Simulation summary

| crystal | space group | system | functional | heat of formation [eV per atom] |
|---|---|---|---|---|
| ReMoS2Te2 | Cm, monoclinic | 2D sheet, 1 layer thick | PBE+D3(BJ) | -0.28 |
| Hg8Se3STe4 | P3m1, trigonal | - | DFT-LDA | -0.14 |
| Bi2Te3 | R-3m, rhombohedral | 2D sheet, 1 layer thick | PBE+D3(BJ) | -0.14 |
| TaScO4 | Pc, monoclinic | - | DFT-LDA | -3.70 |